First-principles data

HSE06, with the vacuum from r²SCAN+rVV10 gives tetragonal CuBe₂GaTe₄(121) surface in I-4, no. 82 an ionisation energy by HSE06 of 5.21 eV and an electron affinity by HSE06 at the most stable face of 3.62 eV.
HSE06, with the vacuum from r²SCAN+rVV10 gives CuAu-ordered Ga₀.₅Al₀.₅As(100) surface an ionisation energy by HSE06 of 5.54 eV and an electron affinity by HSE06 at the most stable face of 3.57 eV.
HSE06, with the vacuum from r²SCAN+rVV10 gives monoclinic BaGe₂Cl₆(001) surface in C2/m, no. 12 an ionisation energy by HSE06 of 6.63 eV and an electron affinity by HSE06 at the most stable face of 3.18 eV.
HSE06, with the vacuum from r²SCAN+rVV10 gives cubic ThPtGe(110) surface in F-43m, no. 216 an ionisation energy by HSE06 of 3.78 eV and an electron affinity by HSE06 of 2.84 eV.